| compound | system | theory | remark | SAM thickness (uncoated surface's top atom to molecules' top atom, H atoms excluded) [Å] |
|---|---|---|---|---|
| bare W(110) substrate | ordered monolayer of the phosphonic acid C8H19O3P (R-PO(OH)2 → RPO3* + H2, R = octyl), 4.04 molecules per nm², 2 per cell | rev-vdW-DF2 | this kind of calculation missed its lab check | 10.7 |
| bare (101) surface of anatase TiO2 | ordered monolayer of the carboxylic acid C13H26O2 (R-COOH → RCOO* + H*, R = dodecyl, H* on a surface anion), 3.45 molecules per nm², 2 per cell | rev-vdW-DF2 | this kind of calculation missed its lab check | 11.2 |
| bare Cu(100) substrate | ordered monolayer of the thiol C6H6S (R-SH → RS* + ½ H2, R = phenyl), 5.26 molecules per nm², 2 per cell | rev-vdW-DF2 | this kind of calculation missed its lab check; without the metal adatoms that real thiolates bind | 6.0 |
| bare Mo(110) substrate | ordered monolayer of the amine C4H11N (R-NH2 → RNH2*, R = butyl), 3.58 molecules per nm², 1 per cell | rev-vdW-DF2 | this kind of calculation missed its lab check | 5.3 |